Calculated properties

We ran r2SCAN meta-GGA on Sb occupying Si sites at the coincidence-lattice interface of tetragonal MoSi₂(110) against N-terminated TaN(0001) (WC structure) (areal solute density 1/0.71 nm⁻², commensurate 4:9 surface cells, θ = 0.1°, ε(TaN) = 2.8%, 2.5%) (remark: not checked against measurements; an idealized interface, with no sites tried inside the TaN; the host has moments that may be an artifact; the fracture surfaces are metastable) and found that its substitutional-solute segregation energy to the MoSi₂ fracture surface from bulk MoSi₂ (negative for favorable segregation) is -3.25 eV.

When C substituting for Si at the coincidence interface of tetragonal MoSi₂(110) with bilayer graphene (solute density one per 0.71 nm², 4:13 coincidence cell, 13.9° rotation, graphene strained by 2.1% and 1.8%) is calculated with r2SCAN+rVV10 (remark: not checked against measurements; an idealized interface, with no sites tried inside the graphene), the substitutional-solute segregation energy to the MoSi₂ fracture surface from bulk MoSi₂ (negative for favorable segregation) is -1.50 eV.